Calculated properties

- tetragonal Ni3Pt4Cu [P4/mmm]: vdW-DF-cx magnetization M 0.42 μ_B/atom
- Ni3AgO4 [Fm-3m]: r2SCAN magnetization M 0.12 μ_B/atom
- tetragonal Tl2FeF5 [P4/mmm]: PBEsol magnetization M 0.00 μ_B/atom
- defect chalcopyrite manganese selenogallate: LDA magnetization M 0.71 μ_B/atom
- RbFeO6I [P312], at 5 GPa: AM05+U magnetization M 0.44 μ_B/atom
- orthorhombic FeCo3 [Pmmn]: PBEsol magnetization M 0.99 μ_B/atom
- tetragonal ferrous niobate [P4_2/mnm]: HSE12 magnetization M 0.44 μ_B/atom
- cubic CoCu [Pm-3m], at 10 GPa: LDA magnetization M 0.71 μ_B/atom
- orthorhombic Ru2Co2Ni3 [Cmmm], keeping the Fe2Co2Ni3 lattice: PBEsol magnetization M 0.63 μ_B/atom
- rhombohedral Cu2Cr3SbSe8 [R-3m], spin-parallel state: OFR2 magnetization M 0.59 μ_B/atom
- cubic VFeCoGa [F-43m], uniaxially strained by +1.6% along [001], zero transverse strain: MS1 magnetization M 0.25 μ_B/atom
- Li14Mn2O9 [P-3]: SCAN+rVV10 magnetization M 0.40 μ_B/atom